Simulation summary

ωB97M-V/SMD//B3LYP-D4 run on the aqueous cleavage of the Ge-H bond of Ge(GeH3)F2-H (a cluster model of germanium) by HF, 3 further explicit waters, etchant at 1 mol/L, associative path (remark: this method missed its lab check; ωB97M-V's barriers for Ge and SiGe are far above those from measured etch rates) finished: gas-phase electronic part of the Gibbs energy barrier at 25 °C = 62.4 kJ/mol, continuum solvation part of the Gibbs energy barrier at 25 °C = 11.7 kJ/mol, zero-point part of the Gibbs energy barrier at 25 °C = -4.8 kJ/mol, thermal enthalpy part of the Gibbs energy barrier at 25 °C = 2.7 kJ/mol, entropic (-TΔS) part of the Gibbs energy barrier at 25 °C = 44.8 kJ/mol
ωB97M-V/SMD//B3LYP-D4 run on aqueous cleavage of the Al-O bond of [Al(OH)3-OSi(OH)3]⁻ (a cluster model of a silicate of Al) by acid hydrolysis with H3O⁺, with 3 extra water molecules treated explicitly, 1 mol L⁻¹ etchant, via hydrolysis (remark: this method missed its lab check; the metal has fewer neighbors than in many solids, so may react far more easily than its film; the metal may hold too few waters; ωB97M-V's barriers on metals are below measured ones; forms with a further bridge, which can be much lower, were left out) finished: gas-phase electronic part of the Gibbs energy barrier at 25 °C = 73.1 kJ/mol, continuum solvation part of the Gibbs energy barrier at 25 °C = -28.4 kJ/mol, zero-point part of the Gibbs energy barrier at 25 °C = -3.0 kJ/mol, thermal enthalpy part of the Gibbs energy barrier at 25 °C = -1.4 kJ/mol, entropic (-TΔS) part of the Gibbs energy barrier at 25 °C = 2.8 kJ/mol
ωB97M-V/SMD//B3LYP-D4 run on attack of two HF molecules in water that cleaves the Sn–O bond of Sn(OH)3-OSn(OH)3 (a molecular model of SnO2), pathway with the new ligand coordinating to the metal first, 3 additional explicit waters, preformed etchant complex at 1 mol/L (remark: this method missed its lab check; the metal has fewer neighbors than in many solids, so may react far more easily than its film; the metal may hold too few waters; ωB97M-V's barriers on metals are below measured ones; forms with a further bridge, which can be much lower, were left out) finished: gas-phase electronic part of the Gibbs energy barrier at 25 °C = 52.8 kJ/mol, continuum solvation part of the Gibbs energy barrier at 25 °C = 4.9 kJ/mol, zero-point part of the Gibbs energy barrier at 25 °C = 4.5 kJ/mol, thermal enthalpy part of the Gibbs energy barrier at 25 °C = -1.5 kJ/mol, entropic (-TΔS) part of the Gibbs energy barrier at 25 °C = 2.8 kJ/mol
ωB97M-V/SMD//B3LYP-D4 run on attack by HF(aq) on the SiON model cluster Si(NH2)3-OSiH3 with rupture of the Si–O bond, explicit solvation by 3 further H2O, 1 mol dm⁻³ etchant, by an associative mechanism (remark: this method missed its lab check; probably overstates the barrier, as another protonated group would leave first) finished: gas-phase electronic part of the Gibbs energy barrier at 25 °C = 84.4 kJ/mol, continuum solvation part of the Gibbs energy barrier at 25 °C = -8.6 kJ/mol, zero-point part of the Gibbs energy barrier at 25 °C = -1.9 kJ/mol, thermal enthalpy part of the Gibbs energy barrier at 25 °C = -1.5 kJ/mol, entropic (-TΔS) part of the Gibbs energy barrier at 25 °C = 2.4 kJ/mol
ωB97M-V/SMD//B3LYP-D4 run on Si-O bond breaking by H2O, with assistance from H3PO4, in the water-solvated Si(OH)3-OSiH3 cluster model of SiO2, explicit solvation by 3 further H2O, 1 mol dm⁻³ etchant, by an associative mechanism (remark: this method missed its lab check) finished: gas-phase electronic part of the Gibbs energy barrier at 25 °C = -58.2 kJ/mol, continuum solvation part of the Gibbs energy barrier at 25 °C = 62.4 kJ/mol, zero-point part of the Gibbs energy barrier at 25 °C = 17.0 kJ/mol, thermal enthalpy part of the Gibbs energy barrier at 25 °C = -6.3 kJ/mol, entropic (-TΔS) part of the Gibbs energy barrier at 25 °C = 69.6 kJ/mol
ωB97M-V/SMD//B3LYP-D4 run on the aqueous cleavage of the Si-O bond of Si(OH)3-OSi(OH)3 (a cluster model of SiO2) by HCl, 3 further explicit waters, etchant at 1 mol/L, its parts already together, associative path (remark: this method missed its lab check) finished: gas-phase electronic part of the Gibbs energy barrier at 25 °C = 96.5 kJ/mol, continuum solvation part of the Gibbs energy barrier at 25 °C = -13.7 kJ/mol, zero-point part of the Gibbs energy barrier at 25 °C = -2.4 kJ/mol, thermal enthalpy part of the Gibbs energy barrier at 25 °C = 1.2 kJ/mol, entropic (-TΔS) part of the Gibbs energy barrier at 25 °C = -2.0 kJ/mol
ωB97M-V/SMD//B3LYP-D4 run on wet-etch step in which aqueous OH⁻ breaks the Ge-Si bond of the SiGe cluster model GeH(SiH3)(OH)-SiH3, explicit solvation by 3 further H2O, 1 mol dm⁻³ etchant, by an associative mechanism (remark: this method missed its lab check; ωB97M-V's barriers for Ge and SiGe are far above those from measured etch rates) finished: gas-phase electronic part of the Gibbs energy barrier at 25 °C = -24.6 kJ/mol, continuum solvation part of the Gibbs energy barrier at 25 °C = 61.8 kJ/mol, zero-point part of the Gibbs energy barrier at 25 °C = -3.4 kJ/mol, thermal enthalpy part of the Gibbs energy barrier at 25 °C = 0.2 kJ/mol, entropic (-TΔS) part of the Gibbs energy barrier at 25 °C = 50.8 kJ/mol
ωB97M-V/SMD//B3LYP-D4 run on aqueous cleavage of the Si-O bond of Si(OH)-O at a corner of the prism Si6O9, on the edge between its two triangles, whose other corners bear H (a cluster model of SiO2) by HF2⁻, explicit solvation by 3 further H2O, 1 mol dm⁻³ etchant, by an associative mechanism (remark: this method missed its lab check) finished: gas-phase electronic part of the Gibbs energy barrier at 25 °C = -79.5 kJ/mol, continuum solvation part of the Gibbs energy barrier at 25 °C = 60.3 kJ/mol, zero-point part of the Gibbs energy barrier at 25 °C = 10.4 kJ/mol, thermal enthalpy part of the Gibbs energy barrier at 25 °C = -3.2 kJ/mol, entropic (-TΔS) part of the Gibbs energy barrier at 25 °C = 64.7 kJ/mol
ωB97M-V/SMD//B3LYP-D4 run on Si–O bond scission in SiF3-OSi(OH)F2, a molecular model of SiO2, via acidic hydrolysis with H3O⁺ in water, explicit solvation by 3 further H2O, 1 mol dm⁻³ etchant, by an associative mechanism (remark: this method missed its lab check; probably too high, as the hydronium must stay beside the bond) finished: gas-phase electronic part of the Gibbs energy barrier at 25 °C = 107.0 kJ/mol, continuum solvation part of the Gibbs energy barrier at 25 °C = -95.3 kJ/mol, zero-point part of the Gibbs energy barrier at 25 °C = -0.4 kJ/mol, thermal enthalpy part of the Gibbs energy barrier at 25 °C = -4.6 kJ/mol, entropic (-TΔS) part of the Gibbs energy barrier at 25 °C = 64.7 kJ/mol
ωB97M-V/SMD//B3LYP-D4 run on the aqueous cleavage of the Si-F bond of Si(SiH3)3-F (a cluster model of silicon after a halogen's etch) by H3PO4, 3 further explicit waters, etchant at 1 mol/L, associative path (remark: this method missed its lab check) finished: gas-phase electronic part of the Gibbs energy barrier at 25 °C = -67.1 kJ/mol, continuum solvation part of the Gibbs energy barrier at 25 °C = 64.0 kJ/mol, zero-point part of the Gibbs energy barrier at 25 °C = 4.8 kJ/mol, thermal enthalpy part of the Gibbs energy barrier at 25 °C = -2.4 kJ/mol, entropic (-TΔS) part of the Gibbs energy barrier at 25 °C = 62.0 kJ/mol
ωB97M-V/SMD//B3LYP-D4 run on the aqueous cleavage of the Si-O bond of Si(OH)3-OSi(OH)3 (a cluster model of SiO2) by F⁻ with NH4⁺, 3 further explicit waters, etchant at 1 mol/L, its parts already together, associative path (remark: this method missed its lab check) finished: gas-phase electronic part of the Gibbs energy barrier at 25 °C = 13.3 kJ/mol, continuum solvation part of the Gibbs energy barrier at 25 °C = -43.6 kJ/mol, zero-point part of the Gibbs energy barrier at 25 °C = 16.1 kJ/mol, thermal enthalpy part of the Gibbs energy barrier at 25 °C = -4.7 kJ/mol, entropic (-TΔS) part of the Gibbs energy barrier at 25 °C = 65.7 kJ/mol
ωB97M-V/SMD//B3LYP-D4 run on aqueous cleavage of the Sn-O bond of Sn(OH)3-OGa(OH)2(H2O) (a cluster model of an oxide of In, Ga, Zn or Sn, such as IGZO or ITO) by water, hydrolysis in pure water, 3 additional explicit water molecules (remark: this method missed its lab check; the metal has fewer neighbors than in many solids, so may react far more easily than its film; the metal may hold too few waters; ωB97M-V's barriers on metals are below measured ones; forms with a further bridge, which can be much lower, were left out) finished: gas-phase electronic part of the Gibbs energy barrier at 25 °C = 50.0 kJ/mol, continuum solvation part of the Gibbs energy barrier at 25 °C = -2.5 kJ/mol, zero-point part of the Gibbs energy barrier at 25 °C = -3.1 kJ/mol, thermal enthalpy part of the Gibbs energy barrier at 25 °C = -1.9 kJ/mol, entropic (-TΔS) part of the Gibbs energy barrier at 25 °C = 3.2 kJ/mol
ωB97M-V/SMD//B3LYP-D4 run on aqueous-phase Si–O bond scission by HF + H3O⁺ in the SiO2 model cluster SiF3-OSi(OH)F2, 3 additional explicit water molecules, 1 M preassociated etchant, associative pathway (remark: this method missed its lab check) finished: gas-phase electronic part of the Gibbs energy barrier at 25 °C = 49.8 kJ/mol, continuum solvation part of the Gibbs energy barrier at 25 °C = -85.1 kJ/mol, zero-point part of the Gibbs energy barrier at 25 °C = 16.5 kJ/mol, thermal enthalpy part of the Gibbs energy barrier at 25 °C = -2.1 kJ/mol, entropic (-TΔS) part of the Gibbs energy barrier at 25 °C = 61.4 kJ/mol
ωB97M-V/SMD//B3LYP-D4 run on Si-N bond-breaking reaction in wet etching of silicon nitride (modeled as a Si(NH2)3-NH2 cluster) by aqueous HF2⁻ with NH4⁺, 3 additional explicit water molecules, 1 M preassociated etchant, associative pathway (remark: this method missed its lab check; ωB97M-V's Si-N barriers are far below those from measured etch rates) finished: gas-phase electronic part of the Gibbs energy barrier at 25 °C = 5.2 kJ/mol, continuum solvation part of the Gibbs energy barrier at 25 °C = -54.9 kJ/mol, zero-point part of the Gibbs energy barrier at 25 °C = 22.6 kJ/mol, thermal enthalpy part of the Gibbs energy barrier at 25 °C = -3.4 kJ/mol, entropic (-TΔS) part of the Gibbs energy barrier at 25 °C = 56.7 kJ/mol
ωB97M-V/SMD//B3LYP-D4 run on Si–Ge bond cleavage in SiH2(OH)-GeH3 (a cluster model of SiGe) by HF in aqueous solution, explicit solvation by 3 further H2O, 1 mol dm⁻³ etchant, by an associative mechanism (remark: this method missed its lab check; ωB97M-V's barriers for Ge and SiGe are far above those from measured etch rates) finished: gas-phase electronic part of the Gibbs energy barrier at 25 °C = 64.7 kJ/mol, continuum solvation part of the Gibbs energy barrier at 25 °C = -51.6 kJ/mol, zero-point part of the Gibbs energy barrier at 25 °C = 3.7 kJ/mol, thermal enthalpy part of the Gibbs energy barrier at 25 °C = 2.1 kJ/mol, entropic (-TΔS) part of the Gibbs energy barrier at 25 °C = 40.9 kJ/mol
ωB97M-V/SMD//B3LYP-D4 run on aqueous cleavage of the Si-O bond of Si(OH)3-OSO2OH (a cluster model of SiO2 in sulfuric acid) by water, associative mechanism, in pure water, 3 extra water molecules treated explicitly (remark: this method missed its lab check) finished: gas-phase electronic part of the Gibbs energy barrier at 25 °C = 83.7 kJ/mol, continuum solvation part of the Gibbs energy barrier at 25 °C = -42.1 kJ/mol, zero-point part of the Gibbs energy barrier at 25 °C = -6.6 kJ/mol, thermal enthalpy part of the Gibbs energy barrier at 25 °C = -3.2 kJ/mol, entropic (-TΔS) part of the Gibbs energy barrier at 25 °C = 5.7 kJ/mol
ωB97M-V/SMD//B3LYP-D4 run on aqueous cleavage of the Ge-Ge bond of GeH2(GeH3)-GeH3 (a cluster model of germanium) by acid hydrolysis with H3O⁺, microsolvated by 3 additional H2O, c(etchant) = 1 mol/L, direct path without an adduct (remark: this method missed its lab check; ωB97M-V's barriers for Ge and SiGe are far above those from measured etch rates) finished: gas-phase electronic part of the Gibbs energy barrier at 25 °C = 155.9 kJ/mol, continuum solvation part of the Gibbs energy barrier at 25 °C = -17.0 kJ/mol, zero-point part of the Gibbs energy barrier at 25 °C = -2.5 kJ/mol, thermal enthalpy part of the Gibbs energy barrier at 25 °C = -2.0 kJ/mol, entropic (-TΔS) part of the Gibbs energy barrier at 25 °C = 58.2 kJ/mol
ωB97M-V/SMD//B3LYP-D4 run on aqueous-phase reaction of F⁻ with Ge(SiH3)3-H (SiGe cluster model) that breaks the Ge-H bond, microsolvated by 3 additional H2O, c(etchant) = 1 mol/L, direct path without an adduct (remark: this method missed its lab check; a lower path may exist; ωB97M-V's barriers for Ge and SiGe are far above those from measured etch rates) finished: gas-phase electronic part of the Gibbs energy barrier at 25 °C = 69.1 kJ/mol, continuum solvation part of the Gibbs energy barrier at 25 °C = 61.2 kJ/mol, zero-point part of the Gibbs energy barrier at 25 °C = -6.8 kJ/mol, thermal enthalpy part of the Gibbs energy barrier at 25 °C = -1.9 kJ/mol, entropic (-TΔS) part of the Gibbs energy barrier at 25 °C = 60.3 kJ/mol
ωB97M-V/SMD//B3LYP-D4 run on Si–N bond rupture upon HF attack on the silicon nitride model compound Si(OH)3-NHSiH3 in aqueous media, explicit solvation by 3 further H2O, 1 mol dm⁻³ etchant, by an associative mechanism (remark: this method missed its lab check; ωB97M-V's Si-N barriers are far below those from measured etch rates) finished: gas-phase electronic part of the Gibbs energy barrier at 25 °C = -19.7 kJ/mol, continuum solvation part of the Gibbs energy barrier at 25 °C = -3.0 kJ/mol, zero-point part of the Gibbs energy barrier at 25 °C = 16.6 kJ/mol, thermal enthalpy part of the Gibbs energy barrier at 25 °C = -2.4 kJ/mol, entropic (-TΔS) part of the Gibbs energy barrier at 25 °C = 54.7 kJ/mol
ωB97M-V/SMD//B3LYP-D4 run on aqueous cleavage of the In-O bond of In(OH)2(H2O)-OSn(OH)3 (a cluster model of an oxide of In, Ga, Zn or Sn, such as IGZO or ITO) by acid hydrolysis with H3O⁺, with 3 extra water molecules treated explicitly, 1 mol L⁻¹ etchant, via hydrolysis (remark: this method missed its lab check; the metal has fewer neighbors than in many solids, so may react far more easily than its film; the metal may hold too few waters; ωB97M-V's barriers on metals are below measured ones; forms with a further bridge, which can be much lower, were left out) finished: gas-phase electronic part of the Gibbs energy barrier at 25 °C = 54.2 kJ/mol, continuum solvation part of the Gibbs energy barrier at 25 °C = -15.8 kJ/mol, zero-point part of the Gibbs energy barrier at 25 °C = 4.8 kJ/mol, thermal enthalpy part of the Gibbs energy barrier at 25 °C = -7.6 kJ/mol, entropic (-TΔS) part of the Gibbs energy barrier at 25 °C = 16.3 kJ/mol
ωB97M-V/SMD//B3LYP-D4 run on aqueous-phase Si–O bond scission by HF + H3O⁺ in the SiO2 model cluster Si(OSiH3)F2-OSiH3, 3 additional explicit water molecules, 1 M preassociated etchant, associative pathway (remark: this method missed its lab check) finished: gas-phase electronic part of the Gibbs energy barrier at 25 °C = 71.7 kJ/mol, continuum solvation part of the Gibbs energy barrier at 25 °C = -97.3 kJ/mol, zero-point part of the Gibbs energy barrier at 25 °C = 13.6 kJ/mol, thermal enthalpy part of the Gibbs energy barrier at 25 °C = -1.5 kJ/mol, entropic (-TΔS) part of the Gibbs energy barrier at 25 °C = 61.0 kJ/mol
ωB97M-V/SMD//B3LYP-D4 run on the aqueous cleavage of the Si-N bond of Si(OH)3-NH2 (a cluster model of silicon nitride) by water, 6 further explicit waters, in pure water, associative path (remark: this method missed its lab check; ωB97M-V's Si-N barriers are far below those from measured etch rates) finished: gas-phase electronic part of the Gibbs energy barrier at 25 °C = -24.0 kJ/mol, continuum solvation part of the Gibbs energy barrier at 25 °C = 5.7 kJ/mol, zero-point part of the Gibbs energy barrier at 25 °C = 15.1 kJ/mol, thermal enthalpy part of the Gibbs energy barrier at 25 °C = -6.4 kJ/mol, entropic (-TΔS) part of the Gibbs energy barrier at 25 °C = 59.3 kJ/mol
ωB97M-V/SMD//B3LYP-D4 run on wet-etch step in which aqueous HF2⁻ breaks the Ge-Si bond of the SiGe cluster model GeH(OH)2-SiH3, microsolvated by 3 additional H2O, c(etchant) = 1 mol/L, direct path without an adduct (remark: this method missed its lab check; ωB97M-V's barriers for Ge and SiGe are far above those from measured etch rates) finished: gas-phase electronic part of the Gibbs energy barrier at 25 °C = -5.3 kJ/mol, continuum solvation part of the Gibbs energy barrier at 25 °C = 86.9 kJ/mol, zero-point part of the Gibbs energy barrier at 25 °C = 7.8 kJ/mol, thermal enthalpy part of the Gibbs energy barrier at 25 °C = -1.3 kJ/mol, entropic (-TΔS) part of the Gibbs energy barrier at 25 °C = 53.5 kJ/mol
ωB97M-V/SMD//B3LYP-D4 run on F⁻ attack on a Hf(OH)3-OHf(OH)3 cluster representing HfO2 with Hf–O bond rupture in aqueous medium, 3 additional explicit water molecules, 1 M etchant, pathway in which the metal first binds the incoming group (remark: this method missed its lab check; the metal has fewer neighbors than in many solids, so may react far more easily than its film; the metal may hold too few waters; ωB97M-V's barriers on metals are below measured ones; forms with a further bridge, which can be much lower, were left out) finished: gas-phase electronic part of the Gibbs energy barrier at 25 °C = 48.7 kJ/mol, continuum solvation part of the Gibbs energy barrier at 25 °C = 4.1 kJ/mol, zero-point part of the Gibbs energy barrier at 25 °C = -1.9 kJ/mol, thermal enthalpy part of the Gibbs energy barrier at 25 °C = -3.2 kJ/mol, entropic (-TΔS) part of the Gibbs energy barrier at 25 °C = 5.5 kJ/mol
ωB97M-V/SMD//B3LYP-D4 run on Ge-H bond oxidation by aqueous HO2⁻ (SiGe cluster model GeH(SiH3)F-H), 3 extra explicit H2O, [etchant] = 1 M, multistep oxidation pathway (remark: this method missed its lab check; probably too high, as this functional overestimates saddles with a long O-O bond; ωB97M-V's barriers for Ge and SiGe are far above those from measured etch rates) finished: gas-phase electronic part of the Gibbs energy barrier at 25 °C = 122.7 kJ/mol, continuum solvation part of the Gibbs energy barrier at 25 °C = 4.2 kJ/mol, zero-point part of the Gibbs energy barrier at 25 °C = -7.5 kJ/mol, thermal enthalpy part of the Gibbs energy barrier at 25 °C = -2.5 kJ/mol, entropic (-TΔS) part of the Gibbs energy barrier at 25 °C = 5.7 kJ/mol
ωB97M-V/SMD//B3LYP-D4 run on Ge–O bond cleavage in Ge(GeH3)3–OH (germanium cluster model) by HF in aqueous solution, microsolvated by 3 additional H2O, c(etchant) = 1 mol/L, direct path without an adduct (remark: this method missed its lab check) finished: gas-phase electronic part of the Gibbs energy barrier at 25 °C = 43.0 kJ/mol, continuum solvation part of the Gibbs energy barrier at 25 °C = -27.2 kJ/mol, zero-point part of the Gibbs energy barrier at 25 °C = 1.6 kJ/mol, thermal enthalpy part of the Gibbs energy barrier at 25 °C = -2.9 kJ/mol, entropic (-TΔS) part of the Gibbs energy barrier at 25 °C = 59.9 kJ/mol
ωB97M-V/SMD//B3LYP-D4 run on In–P bond cleavage in In(OH)2(H2O)-PH2 (a cluster model of InP) by H2SO4 in aqueous solution, pathway with the new ligand coordinating to the metal first, 3 additional explicit waters, preformed etchant complex at 1 mol/L (remark: this method missed its lab check; the metal has fewer neighbors than in many solids, so may react far more easily than its film; the metal may hold too few waters; ωB97M-V's barriers on metals are below measured ones) finished: gas-phase electronic part of the Gibbs energy barrier at 25 °C = 127.3 kJ/mol, continuum solvation part of the Gibbs energy barrier at 25 °C = -20.7 kJ/mol, zero-point part of the Gibbs energy barrier at 25 °C = -18.7 kJ/mol, thermal enthalpy part of the Gibbs energy barrier at 25 °C = 1.2 kJ/mol, entropic (-TΔS) part of the Gibbs energy barrier at 25 °C = -6.4 kJ/mol
ωB97M-V/SMD//B3LYP-D4 run on Si–O bond cleavage in Si(OSiH3)2(OH)-OSiH3 (SiO2 cluster model) by acetic acid in aqueous solution, explicit solvation by 3 further H2O, 1 mol dm⁻³ etchant, by an associative mechanism (remark: this method missed its lab check) finished: gas-phase electronic part of the Gibbs energy barrier at 25 °C = -9.0 kJ/mol, continuum solvation part of the Gibbs energy barrier at 25 °C = 3.8 kJ/mol, zero-point part of the Gibbs energy barrier at 25 °C = 16.9 kJ/mol, thermal enthalpy part of the Gibbs energy barrier at 25 °C = -6.9 kJ/mol, entropic (-TΔS) part of the Gibbs energy barrier at 25 °C = 74.3 kJ/mol
ωB97M-V/SMD//B3LYP-D4 run on aqueous cleavage of the Si-Cl bond of Si(OSiH3)3-Cl (a cluster model of SiO2 with leftover Cl) by acid hydrolysis with H3O⁺, explicit solvation by 3 further H2O, 1 mol dm⁻³ etchant, by an associative mechanism (remark: this method missed its lab check; probably too high, as the hydronium must stay beside the bond) finished: gas-phase electronic part of the Gibbs energy barrier at 25 °C = 24.4 kJ/mol, continuum solvation part of the Gibbs energy barrier at 25 °C = -27.9 kJ/mol, zero-point part of the Gibbs energy barrier at 25 °C = 14.7 kJ/mol, thermal enthalpy part of the Gibbs energy barrier at 25 °C = -6.5 kJ/mol, entropic (-TΔS) part of the Gibbs energy barrier at 25 °C = 74.2 kJ/mol
ωB97M-V/SMD//B3LYP-D4 run on F⁻ attack on a Si(OSiH3)2Cl-OSiH3 cluster representing SiO2 with Si–O bond rupture in aqueous medium, explicit solvation by 3 further H2O, 1 mol dm⁻³ etchant, by an associative mechanism (remark: this method missed its lab check; a lower path may exist) finished: gas-phase electronic part of the Gibbs energy barrier at 25 °C = 76.2 kJ/mol, continuum solvation part of the Gibbs energy barrier at 25 °C = 15.0 kJ/mol, zero-point part of the Gibbs energy barrier at 25 °C = -2.9 kJ/mol, thermal enthalpy part of the Gibbs energy barrier at 25 °C = -3.7 kJ/mol, entropic (-TΔS) part of the Gibbs energy barrier at 25 °C = 6.9 kJ/mol
ωB97M-V/SMD//B3LYP-D4 run on silicon–carbon bond cleavage by HF under aqueous conditions for SiC or SiCO modeled as the cluster Si(OH)2F-CH2SiH3, microsolvated by 3 additional H2O, c(etchant) = 1 mol/L, direct path without an adduct (remark: this method missed its lab check) finished: gas-phase electronic part of the Gibbs energy barrier at 25 °C = 121.9 kJ/mol, continuum solvation part of the Gibbs energy barrier at 25 °C = -23.8 kJ/mol, zero-point part of the Gibbs energy barrier at 25 °C = 3.2 kJ/mol, thermal enthalpy part of the Gibbs energy barrier at 25 °C = 0.3 kJ/mol, entropic (-TΔS) part of the Gibbs energy barrier at 25 °C = 51.0 kJ/mol
ωB97M-V/SMD//B3LYP-D4 run on Zr–O bond scission in Zr(OH)2F-OZr(OH)3, a molecular model of ZrO2, via acidic hydrolysis with H3O⁺ in water, with 3 extra water molecules treated explicitly, 1 mol L⁻¹ etchant, via hydrolysis (remark: this method missed its lab check; the metal has fewer neighbors than in many solids, so may react far more easily than its film; the metal may hold too few waters; ωB97M-V's barriers on metals are below measured ones; forms with a further bridge, which can be much lower, were left out) finished: gas-phase electronic part of the Gibbs energy barrier at 25 °C = 52.7 kJ/mol, continuum solvation part of the Gibbs energy barrier at 25 °C = 6.9 kJ/mol, zero-point part of the Gibbs energy barrier at 25 °C = -2.6 kJ/mol, thermal enthalpy part of the Gibbs energy barrier at 25 °C = -3.3 kJ/mol, entropic (-TΔS) part of the Gibbs energy barrier at 25 °C = 7.2 kJ/mol